At the DD-RSH-CAM level, NaFrH₂ (P4/nmm, no. 129) shows a theoretical widest gap near the Fermi level of 4.749 eV and a theoretical gap between filled and empty levels of 4.749 eV.
At the rVV10 level, Nb₅SeO (Cmmm, no. 65) shows a formation energy of -0.7 eV per atom.
At the optPBE-vdW level, Pb₃SSe₂ (P2₁/m, no. 11) shows a volume of 29 Å³ per atom.
At the PET-OMAD-S (machine-learned potential) level, the (110) IrGe₂ surface (Fm3̄m, no. 225) (8.4 Å thick) shows a surface energy of 1.1 J/m².
According to DFT (PBEsol), alpha-cristobalite GeO₂ has an electron effective mass of 0.45 electron masses.
At the r2SCAN meta-GGA level, arsenopyrite-type IrN₂ shows a volume of 9 Å³ per atom.
At the r2SCAN meta-GGA level, P substituting for O (site 3 of 4) in Ba2ZnO3 (C2/c) (1 in 12) shows a substitution energy of 5.1 eV.
According to r2SCAN meta-GGA, the neutral V_{H} defect (site 2 of 5) in InNH₅OF₄ (P1̄, no. 2) (periodic cell with 24 atoms) (remark: doubtful) has a largest spin moment on one atom of 0.764 μB.
According to DFT (PBEsol), the Ru_{Cu} defect in L12 Cu₃Pd (1 out of 24) has a density of states within about 0.4 eV of the Fermi level of 0.469 states/eV per atom, a spin polarisation near the Fermi level of -2.08 % and a largest spin moment on one atom of 0.510 μB.
According to r2SCAN meta-GGA, the (100) Cu₃Pt₄ surface (I4/mmm, no. 139) (4.1 Å thick) has a work function of 5.0 eV.
At the r2SCAN+D3(BJ) level, P substituting for As in AsOF (P21/c) (1 in 8) shows a substitution energy of -0.9 eV.
According to r2SCAN+rVV10, the (010) CuV₉ surface (Cmmm, no. 65) (5.9 Å thick) has a work function of 4.8 eV.
At the DFT-LDA level, the (100) surface of U2Co2In (P4/mbm) (14.6 Å film) shows a density of states within about 0.2 eV of the Fermi level of 1.770 states/eV per atom, a spin polarisation near the Fermi level of 20.73 % and a largest spin moment on one atom of 1.569 μB.
At the GW (G₀W₀@r2SCAN) level, the Ga_{C} defect in CN (Pnnm, no. 58) (1 out of 32) shows a theoretical widest gap near the Fermi level of 3.247 eV and a theoretical gap between filled and empty levels of 1.207 eV.
According to SCAN, InHg₂AgSeS₃ (Cm, no. 8) (remark: doubtful: it includes the strain energy of another functional's geometry) has an energy of mixing from AgHg2InS4 and AgHg2InSe4 in the I-42m structure of 1.759 meV/atom.
At the DFT (PBEsol) level, the neutral Zr_{Hf} defect in Zr₄HfC₅ (I4/mmm, no. 139) (periodic cell with 50 atoms) shows a density of states within about 0.4 eV of the Fermi level of 0.144 states/eV per atom.